First-principles data

r2SCAN on r2SCAN+rVV10 geometries gives one HF molecule in amorphous GeSe2 (remark: not checked against measurements; a learned potential made the glass) a solution energy at the lowest site (from the free gas, negative if bound, median over 5 cells) of -0.34 eV.